Simulation summary

formula; symmetry; system; functional; cell volume per atom [Å3/atom]
Cd2Mg2S3Te; No. 47; at p = 4 GPa; CHGNet 0.3.0 (machine-learned potential); 20.7